At the r2SCAN+rVV10 level, the (110) surface of (C4H4N2)(C2I2) (P-1) shows a specific surface energy of 0.2 J m-2. At the r2SCAN+rVV10 level, the CsNa3P4O12·4H2O (010) surface (Imm2, No. 44) shows a specific surface energy of 0.3 J m-2. According to r2SCAN, the (10-11) surface of YGa2 (P6/mmm) has a specific surface energy of 1.1 J m-2. According to r2SCAN+rVV10, the Zr4NbTe4 (210) surface (I4/m, No. 87) has a specific surface energy of 0.8 J m-2.